Computed values

Within ωB97M-V/SMD//B3LYP-D4, the second transition state in the aqueous cleavage of the W-N bond of WO2(OH)-NHWO2OH (a cluster model of the oxidised surface of a nitride of W) by HO2⁻ (keeping its O-O bond) (3 further explicit waters, etchant at 1 mol/L, a path on which the metal first binds the new group; at this point: H transfer) is found to have a W-N Wiberg bond order (bond to the leaving group) of 0.26, an intrinsic atomic orbital charge on the central W of 2.03 e and an intrinsic atomic orbital charge on the leaving N of -0.96 e.